Computed values

Within AMSET, without screening, in r²SCAN with spin-orbit coupling, Sr4BiNTe (space group I4mm, no. 107) (temperature: 600, carriers: holes, doping: 19) is found to have a hole mobility at 600 K (AMSET) of 11 cm² V⁻¹ s⁻¹, a thermoelectric power from AMSET for 10¹⁹ holes/cm³ at 600 K of 317 μV K⁻¹ and a (S²σ)_max for hole doping (AMSET, T = 600 K) of 3.2 μW/(cm K²).
Within Boltzmann equation in the hybrid HSE06, lithium cyanide (space group Pnma, no. 62) is found to have an avg. phonon linewidth/frequency (300 K, BTE, HSE06) of 63.82 %.
Within r²SCAN+rVV10, Ag2CdSiTeS3 (space group Cm, no. 8) is found to have a bulk modulus of 55 GPa.
Within r²SCAN+rVV10 with the gap of HSE06, with independent particles, Ge3SiTe4 (space group R3m) is found to have a k_film(248 nm) of 2.43 and a n (film, λ = 248 nm) of 0.96.
Within r²SCAN+rVV10, Sr2Au2Sn (space group P4/mbm) is found to have a density of 8.45 g/cm³, an E_hull (compound itself excluded from the hull) of 66 meV/atom, an energy of cohesion of 3.74 eV atom⁻¹ and a total DOS at the Fermi energy of 0.38 per eV per atom.
Within DFT-r2SCAN, Hf2Ga (space group I4/mcm, no. 140) is found to have a CIELAB a* − b* of 10.5.
Within Boltzmann equation in r²SCAN+rVV10, with Ga's mass set to 27, ZnGaAsS (space group R3m, no. 160) (temperature: 300, mass of: Ga, mass: 27.0) is found to have a κ_l,avg (300 K, BTE, r2SCAN, mass of one element modified) of 22.43 W/(m K), a largest principal value of the r2SCAN BTE lattice thermal conductivity tensor at 300 K with the mass of one element artificially altered of 23.01 W/(m K), a smallest principal component of the lattice thermal conductivity tensor at 300 K from the Boltzmann transport equation with r²SCAN and a modified mass for one element of 21.27 W/(m K), a r2SCAN-BTE phonon thermal conductivity anisotropy factor (highest/lowest direction) at 300 K after changing the atomic mass of one element of 1.08, an orientationally averaged lattice thermal conductivity κ_l at 300 K with monoisotopic elements and mass substitution on one species (Peierls–Boltzmann equation, r2SCAN) of 23.28 W/(m K) and an average frequency-normalised phonon broadening at 300 K from Boltzmann transport in r2SCAN with a modified mass for one element of 1.00 %.
Within r²SCAN+rVV10, the (001) facet of La2Te (space group Pnma, no. 62) (remark: perhaps lowered by a distortion) is found to have a surface formation energy of 0.80 J m-2.